Simulation summary

interstitial O near the interface of SiO2 with the polar 4H-SiC faces, (0001) and (000-1) (2.2 Å into the 4H-SiC from interface 2, the C face, (000-1), of 4H-SiC against SiO2, bonded to 3 Si at charge +2, bonded to 1 C + 2 Si at charge -2) was studied in r²SCAN (remark: one site in one model; involves a charge that breaks a bond of the interface's own; the same calculation in HSE06 missed its lab check), where its 0/-2 trap level above the valence band edge of 4H-SiC equals 2.46 eV.